{"formula": "wurtzite ZnS with Cd on 8.33% of the cation sites", "case": "stress-free, one quasi-random Zn44Cd4S48 cell", "xc": "LDA", "remark": "not checked against measurements", "kt² [%]": 0.4}
{"formula": "Cd-doped wurtzite ZnO with Cd on 8.33% of cation sites", "case": "(0001) thin film under -2% biaxial strain, one quasirandom Zn44Cd4O48 supercell", "xc": "PBEsol", "remark": "not checked against measurements; the gap is narrow, which makes responses unsure", "kt² [%]": 4.5}